transition-state theory on rev-vdW-DF2//r2SCAN+rVV10 predicts that tricarbonyl(trimethylenemethane)ruthenium adsorbed on a full inhibitor layer of phenylphosphonic acid (bound by PhPO3H2 → PC6H6O3* + ½ H2; 4.5 per nm²) on clean TiN(100) surface (at a gas pressure of 10 Pa, in a 1.78 nm² simulation cell) (remark: not checked against measurements; its electronic state is in doubt; with estimated vibrations) has a log10 θeq of the intact molecule at 250 °C, neglecting reactions of -11.2.

transition-state theory on ωB97M-V//r2SCAN+rVV10 gives tetrakis(dimethylamido)hafnium adsorbed on a full inhibitor layer of phenylphosphonic acid (bound by PhPO3H2 + OH* → PC6H5O3* + H* + H2O; 3.3 per nm²), less one molecule per cell, on amorphous HfO2 film surface with an areal OH density of 6.7/nm² (at a gas pressure of 10 Pa, in a 1.19 nm² simulation cell) (remark: not checked against measurements; one patch of a glass that a learned potential made; with estimated vibrations) a log10 θeq of the intact molecule at 250 °C, neglecting reactions of -5.9.

transition-state theory on optB88-vdW//r2SCAN+rVV10 predicts that bis(ethylcyclopentadienyl)ruthenium adsorbed on a full inhibitor layer of p-toluidine (bound by toluidine → C7H8N* + ½ H2; 1.9 per nm²) on Ru (0001), bare (at a gas pressure of 10 Pa, in a 1.57 nm² simulation cell) (remark: not checked against measurements; with estimated vibrations) has a log10 θeq of the intact molecule at 250 °C, neglecting reactions of -5.4.

transition-state theory on HSE06-D3(BJ)//r2SCAN+rVV10 predicts that H2 adsorbed on a full inhibitor layer of (dimethylamino)dimethyl(octyl)silane (bound by SiMe2(nOct)(NMe2) + H* → SiC10H23* + C2H7N; 0.7 per nm²) on methylated a-SiO2 slab modeling SiOCH, bearing 2.8 Si-CH3 groups and 1.4 OH groups per nm² (at a gas pressure of 10 Pa, in a 1.45 nm² simulation cell) (remark: r2SCAN+rVV10 missed its lab check on layers' densities and losses; one patch of a glass that a learned potential made; the slab may have a lower form) has a log10 θeq of the intact molecule at 250 °C, neglecting reactions of -7.6.

transition-state theory on optB88-vdW//r2SCAN+rVV10 gives RuO4 adsorbed on Cu (100), bare (at a gas pressure of 10 Pa, in a 1.01 nm² simulation cell) (remark: not checked against measurements) a log10 θeq of the intact molecule at 250 °C, neglecting reactions of 0.0.

transition-state theory on rev-vdW-DF2//r2SCAN+rVV10 gives HfCl4 adsorbed on a full inhibitor layer of imidazole (bound by imidazole → C3H3N2* + ½ H2; 6.1 per nm²), less one molecule per cell, on W (110), bare (at a gas pressure of 10 Pa, in a 1.48 nm² simulation cell) (remark: not checked against measurements; the inhibitors move aside, over an unknown barrier; with estimated vibrations) a log10 θeq of the intact molecule at 250 °C, neglecting reactions of -4.1.